When trigonal Se (10-10) grown on rhombohedral RbHoS2 (10-11) is calculated with r²SCAN+rVV10 with HSE06 band edges (remark: 4f levels left out), the VBM of Se relative to RbHoS2 is 0.24 eV and the CBM of Se relative to RbHoS2 is -1.35 eV.

When Pt in place of Ti at the interface of C49-TiSi2(010) on Si(001) (1.69×10¹⁴ per cm²) is calculated with HSE06 (remark: another sort of site lies lower; the contact is strongly strained; an idealized interface; the same calculation in r2SCAN failed its lab check), the relative energy when substituting for Si in the first Si atomic layer (main interface site = 0) is -0.48 eV, the ΔE(X_Ti, interface) vs. main interface site is 0.00 eV and the E_bulk − E_interface for a substitutional dopant on the Ti site of C49-TiSi2, with E_interface taken at the main interface site is 2.54 eV.

We ran r²SCAN+rVV10 with HSE06 band edges on tetragonal LaOBr (001) grown on cubic CdS (100) and found that its VBM of LaOBr relative to CdS is -1.39 eV and its CBM of LaOBr relative to CdS is 1.52 eV.

When HfSi2 on β-Ga2O3(001) is calculated with r²SCAN with HSE06 band edges (remark: this method failed its lab check), the n-type Schottky barrier height is -0.02 eV and the p-type Schottky barrier height is 4.20 eV.

When trigonal SrMg2N2 (0001) on a cubic GaN (110) substrate is calculated with r²SCAN+rVV10, the W_sep is 1.88 J/m², the shortest distance across the interface is 2.01 Å and the interface dipole potential is -1.94 eV.

We ran r²SCAN+rVV10 with HSE06 band edges on monolayer BiOI in contact with TaC (100) (remark: this method failed a lab check: a barrier's change between two contacts, against spectra) and found that its p-type Schottky barrier height is 2.647 eV.

When hexagonal WS2 (0001) on a trigonal Ag2BaS2 (0001) substrate is calculated with r²SCAN+rVV10, the W_sep is 0.47 J/m², the shortest distance across the interface is 2.79 Å and the interface dipole potential is -0.23 eV.

When Cd on InP(001) is calculated with r²SCAN with HSE06 band edges (remark: this method failed a lab check: a barrier's change between two contacts on one III–V crystal; this method failed a lab check: a barrier's change between two nitrides or other such compounds on Si or Ge), the n-type Schottky barrier height is 0.70 eV and the p-type Schottky barrier height is 0.63 eV.